crystal, system, theory, remark, vertical photoluminescence energy for electron capture at charge +1 [eV], vertical photoionisation energy for electron release from charge state 0 [eV], "vertical luminescence energy for valence-band hole capture, initial defect charge 0 [eV]", E_abs for hole photoemission to the valence band from q = +1 (vertical) [eV]
alpha-quartz SiO2, "Pd atom occupying a Si lattice site, total magnetic moment 1 μB for q = +1 and 2 μB for q = 0", DD-r2SCAN, the spin is unsure; a lower state was found; such values missed their lab check, 7.51, 9.39, 1.19, 3.07